A surface In atom (bonded to 4 O, and to Cl of the adsorbate; 0.8 Å below the adsorbate-free surface's top heavy atom) beside reacted TiCl4 (split into Cl3Ti (on In and O) and Cl (on In)) on bare bixbyite In2O3(111) (coverage 0.56 per nm²) was studied in PBEsol ΔSCF on r2SCAN+rVV10 geometries (remark: its lab check passed, but had no case like this; its calibration, in a metal, may not carry over; other products may be lower), where its binding energy E$_{b}$ of the indium 3d5/2 level with respect to the vacuum level of the surface without adsorbates (calibrated to one measured line) equals 449.55 eV.